DFT results

r²SCAN gives K2PmPuO6 in #225 an electron effective mass m* of 10.00 m₀.
r²SCAN+U predicts that CrTiWO6 in P42nm has an electron effective mass m* of 1.30 m₀.
r²SCAN+rVV10 predicts that SrSnOTe in #62 has an electron effective mass m* of 0.57 m₀.
r²SCAN+rVV10 gives KBrCl6 in #12 an electron effective mass m* of 0.91 m₀.
r²SCAN predicts that Rb2KNpF6 in #14 has an electron effective mass m* of 0.54 m₀.
r²SCAN+rVV10 predicts that C10H11N3O2 in P-1 has an electron effective mass m* of 9.40 m₀.
r²SCAN+rVV10 predicts that α-ZrP (Zr(HPO4)2·H2O) has an electron effective mass m* of 10.00 m₀.
r²SCAN predicts that La5Re2O12 in #12 has an electron effective mass m* of 5.50 m₀.